Simulation summary

Al1 Fe4 Sb1 Ti2 (space group P4/mmm) / BEEF-vdW / formation energy -0.36 eV per atom